Calculated properties

We ran HSEsol on a (110) slab of zircon-type ThSiO4 (film thickness 7.6 Å) and found that its electron affinity χ is 2.45 eV.
When a (100) slab of MgHg2Te3 (magnesium mercury telluride) (space group I-4m2, tetragonal) (film thickness 6.9 Å) is calculated with PBE+D3, the electron affinity χ is 3.73 eV.
When a (11-20) slab of Si2CGe (space group P3m1, trigonal) (film thickness 6.8 Å) is calculated with MS2, the electron affinity χ is 4.31 eV.
We ran LDA on a (11-20) slab of ordered CdS0.5Se0.5 (space group P3m1, trigonal) (film thickness 8.4 Å) and found that its electron affinity χ is 4.39 eV.
When the (100) surface of Li3AgCl3Br (space group I4mm) (12.9 Å film) is calculated with HSE06@PBE, the electron affinity χ is 2.84 eV.
We ran WC on a (11-20) slab of CuInSSe (space group P3m1, trigonal) (film thickness 8.0 Å) and found that its electron affinity χ is 4.66 eV.
When a (100) slab of matlockite PbFCl (space group P4/nmm, tetragonal) (film thickness 6.0 Å) is calculated with GGA-PBE, the electron affinity χ is 3.05 eV.
When the (010) surface of ZrO2 (space group Pnma) (6.8 Å film) is calculated with PBE0@PBE, the electron affinity χ is 1.23 eV. Experimentally, ZrO2 (phase not stated) has an electron affinity of 2.5 eV.
We ran PBE+D3(BJ) on a sheet of InGaS2 (space group R3m) (3 layers) (remark: doubtful) and found that its electron affinity χ is 4.26 eV.
When a (110) slab of BeZnO2 (beryllium zinc oxide) (space group I-42d, tetragonal) (film thickness 9.1 Å) is calculated with HSE06@PBE, the electron affinity χ is 3.36 eV.
When a (110) slab of β-HgS (space group F-43m, cubic) (film thickness 12.5 Å) is calculated with HSE, the electron affinity χ is 4.86 eV.
We ran PBE+D3(BJ) on a sheet of MoSSe (space group P63mc, hexagonal) (4-layer-thick film) (remark: doubtful) and found that its electron affinity χ is 3.55 eV.